When Ti replacing Hf complexed with C replacing O in ordered Hf₀.₅Zr₀.₅O₂ (Pc) (orthorhombic (polar), (001) planes occupied alternately by Hf and Zr, defect charge -2, O site with CN = 4, C1 local symmetry) is calculated with RPBE at r2SCAN's lattice, the bond length r(C–Ti) in the defect centre is 1.884 Å.